First-principles data

crystal, symmetry, functional, result
ZnMgRbF₆, "Imma, No. 74", r2SCAN, magnitude of e²qQ/h at the Mg site 6.35 MHz; highest zero-field quadrupole resonance frequency of the Mg nuclei 1.78 MHz; main component Vzz of the EFG tensor at Zn -2.20 ×10²¹ V/m²; electric field gradient asymmetry η at the zinc nucleus 0.52; magnitude of e²qQ/h at the Zn site 6.49 MHz; highest zero-field quadrupole resonance frequency of the Zn nuclei 1.86 MHz
FrO₈, "Immm, No. 71", r2SCAN, volume 16.7 Å³ per atom
EuPb₂S₃, "P-3m1, No. 164", r2SCAN+rVV10, theoretical energy gap including spin-orbit interaction 0.00 eV
CuNi₃, "R-3m, No. 166", r2SCAN, occupation n_3d per Ni atom 8.8; mean energy of the filled nickel 3d states measured from the Fermi level -2.27 eV; occupation n_3d per Cu atom 9.8; mean energy of the filled copper 3d states measured from the Fermi level -3.07 eV